A surface Hf atom (bonded to 5 O, and to Cl of the adsorbate; 1.9 Å below the adsorbate-free surface's top heavy atom) beside reacted HfCl4 (split into Cl3Hf (on Hf and O) and Cl (on Hf)) on bare a-HfO2 (θ = 0.84 nm⁻²) was studied in PBEsol ΔSCF on r2SCAN+rVV10 geometries (remark: its lab check passed, but had no case like this; one small patch, and a learned potential made the glass; other products may be lower; less sure for a transition metal in a compound), where its Hf 4f7/2 chemical shift referenced to the substrate's own Hf 4f7/2 line equals -0.17 eV.